DFT (r2SCAN) gives BiNa$_3$S$_4$ (I$\bar{4}$2m) (remark: without LO-TO splitting) a highest zone-center phonon of 326 cm-1.
hybrid DFT (HSE06) gives HgAg$_2$Cl$_2$Br$_2$ (C2) a volume of 32.3 Å³/atom.
DFT-PBEsol gives Ga$_2$ZnGeN$_4$ (I$\bar{4}$2m) (biaxial ε$_∥$ = +1.5%, (001) plane) an energy relative to the unstrained cell of 3.609 meV/atom and a mean in-plane stress, positive in tension of 3.496 GPa.
SOGGA gives Ta6Ag3Au (Amm2) a volume of 17.0 Å³/atom.
hybrid DFT (HSE06) predicts that NiPtCa$_2$Ge$_2$ (P$\bar{4}$m2) has a formation energy of -0.65 eV/atom.
r²SCAN+D3(BJ)-ATM gives barium dichloride (BaCl$_2$) (P$\bar{6}$2m) a highest zone-centre vibration of the computed cell of 224.4 cm⁻¹.
DFT (LDA) predicts that Al$_2$InP$_3$ (Imm2) has a volume of 21.4 Å³/atom.
MS-PBEl predicts that ordered Mg$_{0.5}$Zn$_{0.5}$KH$_3$ (Fm$\bar{3}$m) has a volume of 12.5 Å³/atom.
DFT-PBEsol predicts that CdCa$_3$O$_4$ (Pmmm) has a formation energy of -2.56 eV/atom.
DFT (LDA) predicts that Ge2STe (Cm) (+1.5% biaxial strain in the (100) plane) has a volume of 22.6 Å³/atom.
DFT-PBEsol predicts that AuYCa$_2$O$_6$ (Fm$\bar{3}$m) has a lowest optical phonon at the zone centre (negative if imaginary) of -223.7 cm⁻¹, a mean electronic relative permittivity of 5.305, a long-wavelength refractive index (mean over directions) of 2.303 and a birefringence (extraordinary less ordinary index) of 0.000.
r²SCAN+D3(BJ)-ATM predicts that WTi$_3$O$_8$ (Immm) has a magnetic moment of 0.16 μB/atom.
rVV10 gives LiAuTiMg (F$\bar{4}$3m) a formation energy of -0.29 eV/atom.
evGW@r²SCAN predicts that ordered In$_{0.5}$Ga$_{0.5}$P$_{0.5}$Sb$_{0.5}$ (Pmm2) has a calculated band gap of 0.66 eV.
DFT-PBEsol gives Co$_2$YSi$_2$ (I4/mmm) (fixed YAu$_2$Si$_2$ cell) a resistivity times mean free path, ρλ (mean over directions) of 12.24 10⁻¹⁶ Ω m², a resistivity times mean free path, ρλ (in the basal plane) of 13.12 10⁻¹⁶ Ω m² and a resistivity times mean free path, ρλ (along c) of 10.78 10⁻¹⁶ Ω m².
DFT (r2SCAN) gives Ta$_3$C$_2$As (P6$_3$/mmc) a volume of 13.0 Å³/atom.
DFT (r2SCAN) gives IrMnMoSi (Imm2) (remark: doubtful) a density of states within about 0.4 eV of the Fermi level of 0.310 states/eV per atom, a spin polarisation near the Fermi level of 53.02 % and a largest spin moment on one atom of 3.093 μB.
MACE-MPA-0 (machine-learned potential) gives AgCu$_2$SbTe$_4$ (C2/m) a volume of 26.0 Å³/atom.
TASK gives BaLi$_2$GeO$_4$ (I$\bar{4}$2m) an electron effective mass of 0.57 m_e.
DFT (r2SCAN) gives Ga$_4$NPAs$_2$ (Pm) a formation energy of -0.34 eV/atom.
PET-OMat-S (machine-learned potential) predicts that InSc$_2$Cd (C2/m) has a volume of 22.4 Å³/atom.
hybrid DFT (HSE06) predicts that Pb$_2$Hf (Cmcm) (remark: without LO-TO splitting) has a highest zone-center phonon of 128 cm-1.
DFT-PBEsol predicts that FeSi-type RuGe has a lowest optical phonon at the zone centre (negative if imaginary) of 118.7 cm⁻¹, a mean lattice thermal conductivity at 300 K of 8.006 W/(m K) and a mean lattice thermal conductivity at 300 K with a single isotope of each element of 8.296 W/(m K).
DFT-PBEsol predicts that SnCuLa$_3$Se$_7$ (P6$_3$) (biaxial ε$_∥$ = -2.4%, (0001) plane) (remark: doubtful) has a static dielectric constant of 18.0.
HISS+SOC gives SrCaSb2O4Cl2 (Amm2) a calculated band gap of 4.75 eV.
vdW-DF3-opt1 predicts that ordered Mg$_{0.75}$Hg$_{0.25}$O (P$\bar{4}$3m) has an elastic constant C44 of 52.19 GPa, a Poisson's ratio (Hill average) of 0.366, a longitudinal speed of sound in a polycrystal of 5.434 km/s, a transverse speed of sound in a polycrystal of 2.500 km/s and an elastic Debye temperature of 355.2 K.
DFT-PBEsol gives Zn$_3$Ca$_2$SSe$_4$ (R3m) a volume of 25.7 Å³/atom.
MACE-MPA-0 (machine-learned potential) gives YSc3O8 (Cm) (remark: without LO-TO splitting) a highest zone-center phonon of 865 cm-1.
GAM predicts that CdRu$_2$Y$_3$ (P4/mmm) has a volume of 22.6 Å³/atom.
DFT-PBEsol gives Sn$_2$AuRh (P$\bar{3}$m1) (fixed NiAuSn$_2$ cell) a resistivity from phonons at 300 K (in the basal plane) of 7.942 μΩ cm, a resistivity from phonons at 300 K (along c) of 19.45 μΩ cm, an electron-phonon coupling constant λ of 0.409 and an electrons' mean free path at 300 K of 10.42 nm.
DD-RSH-CAM gives CdSiS$_3$ (R$\bar{3}$) (fixed ZnSiS$_3$ cell) a calculated band gap of 2.36 eV.
DFT (r2SCAN) gives CdAlSiN3 (P21) a lowest optical phonon at the zone centre (negative if imaginary) of 114.4 cm⁻¹.